Simulation summary

Within r²SCAN, aluminum on the zinc site in wurtzite zinc(II) sulfide (P6_3mc) (1 in every 18 substituted) is found to have a cell length a of 3.819 Å, a cell length c of 6.239 Å, an average of the 4 shortest interatomic distances from the doping site of 2.280 Å and a ΔV/V (per-atom volumes) of 0.720 %.

Within PBEsol, silicon on the phosphorus site in orthorhombic AlAsPTl (Pmm2) (1 in every 8 substituted) is found to have a cell length a of 4.097 Å, a unit cell dimension b of 4.137 Å, a cell length c of 5.878 Å, an average of the 4 shortest interatomic distances from the doping site of 2.504 Å and a ΔV/V (per-atom volumes) of 0.535 %.

Within r²SCAN, chlorine on the oxygen site (next to 1 Al, 1 Ga and 2 Sc) in monoclinic ordered ScGa0.5Al0.5O3 (Cm) (1 in every 24 substituted) is found to have a cell length a of 12.05 Å, a unit cell dimension b of 3.062 Å, a cell length c of 6.477 Å, an average of the 4 shortest interatomic distances from the doping site of 2.514 Å and a ΔV/V (per-atom volumes) of 3.509 %.

As measured, Fe2Hf (Fd-3m) has a = 7.028 Å (C15, 298 K). Within PBE, cubic Laves phase Fe2Hf is found to have a cell length a of 6.979 Å.